NiLuO₃ perovskite (P2₁/c) / r2SCAN+U / incompressibility: 201 GPa